{"formula": "Zn at the Σ5 (001) twist grain boundary in fcc Ir", "case": "one solute atom per 0.74 nm²", "xc": "r2SCAN meta-GGA", "remark": "this method missed its lab check", "segregation energy from a substitutional site in bulk Ir (negative if bound) (most stable site) [eV]": -0.33}